r²SCAN gives a single interstitial Pt atom in a-TiB2 (largest interstitial voids as initial sites, relaxed, arithmetic mean over sites) (remark: this method missed its lab check; a learned potential made the glass; the glass settled further at some sites; an estimate, as the glass settled further at some sites; single hops understate the barrier to diffusion) a solution energy at the easiest hop's saddle (against bulk Pt) of 1.47 eV. PBEsol on r²SCAN geometries predicts that an extra Ge atom in amorphous Ir45Ta55 (relaxed from the largest voids, mean over sites) (remark: not checked against measurements; a learned potential made the glass; some hops end in hardly any well) has a solution energy at the easiest hop's saddle (against bulk Ge) of 0.74 eV. PBEsol on r²SCAN geometries gives a single interstitial Sb atom in a-TiB2 (largest interstitial voids as initial sites, relaxed, arithmetic mean over sites) (remark: the same calculation in r2SCAN missed its lab check; a learned potential made the glass; an estimate, as the glass settled further at some sites; the glass settled further at some sites; other atoms move most in some hops; single hops understate the barrier to diffusion) a solution energy at the easiest hop's saddle (against bulk Sb) of 4.96 eV. PBEsol on r²SCAN geometries gives an extra V atom in amorphous Ta50C25N25 (relaxed from the largest voids, mean over sites) (remark: the same calculation in r2SCAN missed its lab check; a learned potential made the glass; an estimate, as the glass settled further at some sites; the glass settled further at some sites; single hops understate the barrier to diffusion) a solution energy at the easiest hop's saddle (against bulk V) of 1.35 eV. RPBE on r²SCAN geometries gives an extra Nb atom in amorphous Zr41Si11N48 (relaxed from the largest voids, mean over sites) (remark: the same calculation in r2SCAN missed its lab check; a learned potential made the glass; an estimate, as the glass settled further at some sites; some hops end in hardly any well; the glass settled further at some sites; single hops understate the barrier to diffusion) a solution energy at the easiest hop's saddle (against bulk Nb) of 1.57 eV. RPBE on r²SCAN geometries predicts that an extra Ge atom in amorphous Ni50Zr50 (relaxed from the largest voids, mean over sites) (remark: not checked against measurements; a learned potential made the glass; other atoms move most in some hops) has a solution energy at the easiest hop's saddle (against bulk Ge) of 0.04 eV. PBEsol on r²SCAN geometries gives a single interstitial Cu atom in a-TaC (largest interstitial voids as initial sites, relaxed, arithmetic mean over sites) (remark: the same calculation in r2SCAN missed its lab check; a learned potential made the glass; other atoms move most in some hops; an estimate, as the glass settled further at some sites; the glass settled further at some sites; single hops understate the barrier to diffusion) a solution energy at the easiest hop's saddle (against bulk Cu) of 0.94 eV.